Calculated properties

bare Mo(110), surface Mo atom (bonded to 10 Mo, and to O and Mo of the adsorbate; level with the adsorbate-free surface's top heavy atom; one of 3 alike) beside the adsorbed product of the step MoO2Cl* → MoO2* + Cl* (earlier: MoO2Cl2 dissociates at its bond to Cl), coverage 0.89 per nm² by PBEsol ΔSCF on r2SCAN+rVV10 geometries (remark: its lab check passed, but had no case like this; the product may have lower forms) => core-level Mo 3d5/2 binding energy (from the Fermi level, calibrated to one measured line) 227.83 eV, core-level Mo 3d5/2 binding-energy shift (relative to the substrate's own line) -0.07 eV